Formula	Symmetry	System	Method	WF [eV]
(010)-oriented ordered Hf₀.₅Ti₀.₅Si surface	Pmc2₁	15.3 Å film	RPBE	3.53
(100)-oriented In₆Al surface	C2/m	5.8 Å film	LDA	4.21
TiMoN2	P-3m1	(10-10) surface, 5.0 Å film	PBE	4.30
NaLiGaH2	-	(110) film, about 8 Å thick (on the ordered crystal's own axes), with K for the outermost Na	PBE	1.55
FePd	R-3m	(10-10) surface, 3.9 Å film	PBE	4.55
(010)-oriented ordered Zr₀.₅Ti₀.₅Si₂ surface	Amm2	7.2 Å film	r2SCAN	4.41
gold (Au)	-	slab model of the (001) surface, about 12 Å thick, with In for the outermost Au	r2SCAN	4.45
Ba4BiSb	I4mm	(100) surface, 8.0 Å film	PBE	2.59